Crystal, Symmetry, System, Functional, Remark, Result
Si2Cl6 adsorbed on the Ni/Si-terminated (111) surface of NiSi precovered with 1.9 dmap per nm², -, "1.54 nm² cell, dmap: 1-dimethylamino-2-propoxide", rev-vdW-DF2, the layer has a lower arrangement that the search missed, "r_max(Cl–Si), adsorbate-internal bonds 2.06 Å; intramolecular Si–Si bond length of the adsorbed species 2.35 Å"
cubic boron nitride, "F-43m, #216", "antisite boron on the nitrogen sublattice (BN), M_tot = 0 μ_B at q = +4, M_tot = 1 μ_B at q = +3", HISS, one charge is never the lowest (negative U); an unsure charge correction, "generalized coordinate change ΔQ, charge states +4/+3 1.81 amu^½ Å; peak atomic displacement for the +4/+3 charge-state pair 0.36 Å"